{"formula": "NaCd2AlS4", "sg": "#121", "xc": "r²SCAN+rVV10+SOC", "formation energy from the elements [eV/atom]": -1.15}
{"formula": "CdPtSn2O6", "sg": "#65", "case": "+1.5% [001] uniaxial strain, lateral dimensions fixed", "xc": "rVV10", "near-Fermi-level density of states (DOS, window half-width ≈ 0.2 eV) [states/eV per atom]": 0.079}
{"formula": "RbPBr6", "sg": "#12", "case": "+1.5% (001) biaxial strain", "xc": "PBEsol", "theoretical lowest direct band-gap energy E_dir [eV]": 0.356}
{"formula": "ordered Hf0.5Zr0.5O2", "sg": "#31", "case": "+3% strain applied along the [100] axis", "xc": "HSE06", "theoretical energy band gap [eV]": 4.97}